Crystal	Space group	Case	Theory	Result
Mo2B3	Cmcm, orthorhombic	-	r2SCAN+SOC	density of electronic states g(E) within roughly 0.4 eV on either side of the Fermi level 0.406 states/eV per atom
AlTiZrHfN	Amm2, orthorhombic	1 + 1 superlattice	optB86b-vdW	density of electronic states g(E) within roughly 0.4 eV on either side of the Fermi level 0.581 states/eV per atom
Sn2Cd2Ir	P4/nbm, tetragonal	2 + 2 superlattice	TASK	density of electronic states g(E) within roughly 0.4 eV on either side of the Fermi level 0.441 states/eV per atom
chromium monoboride	Cmcm, orthorhombic	-	BEEF-vdW	density of electronic states g(E) within roughly 0.4 eV on either side of the Fermi level 0.698 states/eV per atom
GaAl2WTiHf	Cm, monoclinic	1 + 1 superlattice	r2SCAN meta-GGA	density of electronic states g(E) within roughly 0.4 eV on either side of the Fermi level 0.586 states/eV per atom
PdIrHf2Si2	P21/c, monoclinic	2 + 2 superlattice	r2SCAN meta-GGA	density of electronic states g(E) within roughly 0.4 eV on either side of the Fermi level 0.420 states/eV per atom
Cu3C	R-3c, rhombohedral	-	TM	density of electronic states g(E) within roughly 0.4 eV on either side of the Fermi level 0.497 states/eV per atom
Cr4BC	P4/nbm, tetragonal	1 + 1 superlattice	HSE06 hybrid DFT	density of electronic states g(E) within roughly 0.4 eV on either side of the Fermi level 0.511 states/eV per atom
B27 titanium monosilicide	-	-	WC	density of electronic states g(E) within roughly 0.4 eV on either side of the Fermi level 0.417 states/eV per atom
CsCl-type ruthenium aluminide	-	-	DFT-LDA	density of electronic states g(E) within roughly 0.4 eV on either side of the Fermi level 0.768 states/eV per atom
SnGaCr2V2C2	P-3m1, trigonal	2 + 2 superlattice	MS-B86bl	density of electronic states g(E) within roughly 0.4 eV on either side of the Fermi level 0.608 states/eV per atom; spin polarisation in the vicinity of the Fermi level 2.64 %; maximum local spin moment 2.170 μB
CVMo	P-3m1, trigonal	4 + 4 superlattice	v2-sregTM	density of electronic states g(E) within roughly 0.4 eV on either side of the Fermi level 0.547 states/eV per atom
Nb2CoIrNi8	P-4m2	1 + 1 superlattice	DFT (PBEsol)	density of electronic states g(E) within roughly 0.4 eV on either side of the Fermi level 1.091 states/eV per atom; spin polarisation in the vicinity of the Fermi level -27.25 %; maximum local spin moment 1.444 μB
Ir4Ti4LuGd	P4/mmm, tetragonal	1 + 1 superlattice	DFT (PBEsol)	density of electronic states g(E) within roughly 0.4 eV on either side of the Fermi level 0.938 states/eV per atom; spin polarisation in the vicinity of the Fermi level -7.63 %; maximum local spin moment 7.101 μB
BiY2O2	I4/mmm, tetragonal	-	HSE06 hybrid DFT	density of electronic states g(E) within roughly 0.4 eV on either side of the Fermi level 0.101 states/eV per atom
Bi2Sn2InTl	Pm, monoclinic	2 + 2 superlattice	optB86b-vdW	density of electronic states g(E) within roughly 0.4 eV on either side of the Fermi level 0.519 states/eV per atom